DD-RSH-CAM with spin-orbit coupling predicts that monoclinic K2CdSnO4 (C2) has a theoretical excess of the least direct gap over the band gap by DD-RSH-CAM of 0.00 eV.
DD-RSH-CAM with spin-orbit coupling gives monoclinic SrWO4 (P21/c) a theoretical excess of the least direct gap over the band gap by DD-RSH-CAM of 0.07 eV.
DD-RSH-CAM with spin-orbit coupling gives zinc-blende AlAs (F-43m) a theoretical excess of the least direct gap over the band gap by DD-RSH-CAM of 0.86 eV.
DD-RSH-CAM with spin-orbit coupling gives triclinic AsTeS2 (P1) a theoretical excess of the least direct gap over the band gap by DD-RSH-CAM of 0.36 eV.
DD-RSH-CAM with spin-orbit coupling predicts that rhombohedral YZnPO (R-3m) has a theoretical excess of the least direct gap over the band gap by DD-RSH-CAM of 0.05 eV.
DD-RSH-CAM with spin-orbit coupling gives orthorhombic PbSe (Cmcm) a theoretical excess of the least direct gap over the band gap by DD-RSH-CAM of 0.00 eV.
DD-RSH-CAM with spin-orbit coupling gives AgZn2AlTe4 (I-42m) a theoretical excess of the least direct gap over the band gap by DD-RSH-CAM of 0.00 eV.
DD-RSH-CAM with spin-orbit coupling gives La(CN2)F (Cmcm) a theoretical excess of the least direct gap over the band gap by DD-RSH-CAM of 0.00 eV.